Calculated properties

At the HSE06 (relaxed in HSE06) level, a single H substituting for one O in amorphous In–Sn oxide of composition In:Sn = 9:1 (Fermi level at the conduction band minimum, against ½O2 and ½H2) (remark: a learned potential made the glass; not checked against measurements; some of its traps are shallow in r2SCAN, and may ionise in a larger cell; at some sites another trap is over 1 eV lower) shows a standard deviation over sites of the formation energy (charge -1) of 1.1 eV.
At the r2SCAN level, one F atom replacing one O atom in amorphous Ga-Zn oxide (Ga:Zn atomic ratio 1:2) (Fermi level at the conduction band minimum, against ½F2 and ½O2) (remark: a learned potential made the glass; not checked against measurements; some of its traps are shallow in r2SCAN, and may ionise in a larger cell) shows a standard deviation over sites of the formation energy (charge -1) of 0.42 eV.